{"compound": "wurtzite Al0.75Sc0.25N containing 8.33 at.% boron relative to total cations", "system": "(0001) film, biaxial strain ε = -2%, one Al32Sc12B4N48 quasirandom cell, no domain walls", "method": "LDA", "remark": "the same calculation in r2SCAN+rVV10 missed its lab check", "out-of-plane d33,f of a substrate-clamped film [pm/V]": 7.13}
{"compound": "polar orthorhombic HfO2 (space group 29) with cation-site La at 6.25% and compensating O vacancies on 1.56% of the O sublattice", "system": "(001) thin film under +3% epitaxial strain, equal biaxial, one Hf30La2O63 SQS supercell, single-domain, Cartesian 1 along the longest lattice vector of the polar cell, 3 along +P with fluorite as the zero of polarization", "method": "LDA", "remark": "not checked against measurements", "out-of-plane d33,f of a substrate-clamped film [pm/V]": -7.74}
{"compound": "polar orthorhombic (Pca21) Hf0.5Zr0.5O2 with Y on 6.25% of the cation sites and Ta on 6.25% of the cation sites", "system": "(001) thin film under +2% epitaxial strain, equal biaxial, one Hf14Zr14Y2Ta2O64 SQS supercell, single-domain, Cartesian 1 along the longest lattice vector of the polar cell, 3 along +P with fluorite as the zero of polarization", "method": "r²SCAN", "remark": "not checked against measurements", "out-of-plane d33,f of a substrate-clamped film [pm/V]": -7.12}
{"compound": "polar orthorhombic (Pca21) Hf0.5Zr0.5O2 with Si on 6.25% of the cation sites", "system": "(111) film at -1% biaxial strain, one quasi-random Hf15Zr15Si2O64 cell, single domain, axis 1 the long one and 3 along the polarization as counted from fluorite", "method": "r2SCAN+rVV10", "remark": "not checked against measurements", "out-of-plane d33,f of a substrate-clamped film [pm/V]": -5.45}
{"compound": "wurtzite AlN with Zn on 16.7% of the cation sites and Ti on 16.7% of the cation sites", "system": "(0001) film at +2% biaxial strain, one quasi-random Al32Zn8Ti8N48 cell, single domain", "method": "r²SCAN", "remark": "the same calculation in r2SCAN+rVV10 missed its lab check", "out-of-plane d33,f of a substrate-clamped film [pm/V]": 8.80}
{"compound": "polar orthorhombic (Pca21) ZrO2 with Al on 12.5% of the cation sites and Ta on 12.5% of the cation sites", "system": "σ = 0, Zr24Al4Ta4O64 SQS (one configuration), monodomain, direction 1 = longest axis, direction 3 = +P defined from the fluorite structure", "method": "PBEsol", "remark": "not checked against measurements", "effective piezoelectric coefficient d33,f of a clamped film along c [pm/V]": -5.74}
{"compound": "polar orthorhombic HfO2 (space group 29) with cation-site Ba at 3.12% and compensating O vacancies on 1.56% of the O sublattice", "system": "(111) thin film under +2% epitaxial strain, equal biaxial, one Hf31BaO63 SQS supercell, single-domain, Cartesian 1 along the longest lattice vector of the polar cell, 3 along +P with fluorite as the zero of polarization", "method": "PBEsol", "remark": "not checked against measurements", "out-of-plane d33,f of a substrate-clamped film [pm/V]": -1.50}
{"compound": "polar orthorhombic HfO2 (space group 29) with cation-site Gd at 6.25% and compensating O vacancies on 1.56% of the O sublattice", "system": "(001) thin film under -1% epitaxial strain, equal biaxial, one Hf30Gd2O63 SQS supercell, single-domain, Cartesian 1 along the longest lattice vector of the polar cell, 3 along +P with fluorite as the zero of polarization", "method": "PBEsol", "remark": "not checked against measurements", "out-of-plane d33,f of a substrate-clamped film [pm/V]": -2.80}
{"compound": "ZrO2:Ce (Pca2₁, Ce on 6.25% of cation sites)", "system": "(001) thin film under 0% epitaxial strain, equal biaxial, one Zr30Ce2O64 SQS supercell, single-domain, Cartesian 1 along the longest lattice vector of the polar cell, 3 along +P with fluorite as the zero of polarization", "method": "r²SCAN", "remark": "not checked against measurements", "out-of-plane d33,f of a substrate-clamped film [pm/V]": -4.20}
{"compound": "polar orthorhombic Hf0.5Zr0.5O2 (space group 29) with cation-site Mg at 3.12% and compensating O vacancies on 1.56% of the O sublattice", "system": "(001) thin film under -2% epitaxial strain, equal biaxial, one Zr16Hf15MgO63 SQS supercell, single-domain, Cartesian 1 along the longest lattice vector of the polar cell, 3 along +P with fluorite as the zero of polarization", "method": "r2SCAN+rVV10", "remark": "not checked against measurements; functionals disagree widely", "out-of-plane d33,f of a substrate-clamped film [pm/V]": -1.55}
{"compound": "wurtzite AlN containing 33.3 at.% yttrium relative to total cations", "system": "(0001) film, biaxial strain ε = -2%, one Al32Y16N48 quasirandom cell, no domain walls", "method": "PBEsol", "remark": "the same calculation in r2SCAN+rVV10 missed its lab check", "out-of-plane d33,f of a substrate-clamped film [pm/V]": 7.20}